At the r2SCAN+rVV10 level, an N atom (in C10H24N3W; bonded to C and W, and to Ru of the surface; one of 2 alike) of reacted W(NtBu)2(NMe2)2 (split into C10H24N3W (on Ru) and C2H6N (on Ru)) on bare Ru(0001) (coverage 0.63 per nm²) (remark: other products may be lower) shows a N–C bond length of 1.47 Å, a N–W bond length of 1.87 Å, a length of the N-Ru bond to the substrate of 2.09 Å and a height h above the top non-H atom of the adsorbate-free slab of 2.2 Å.
At the r2SCAN+rVV10 level, an N atom (bonded to 2 C and Al) of intact adsorbed Al(NMe2)3 on a-SiO2 with OH coverage of 4.1 nm⁻² (coverage 0.69 per nm²) (remark: one small patch, and a learned potential made the glass; the surface is metastable, as it has a lower form; at best metastable, as a reacted form is lower) shows a N–C bond length of 1.45 Å, a N–Al bond length of 1.79 Å and a height h above the top non-H atom of the adsorbate-free slab of 0.9 Å.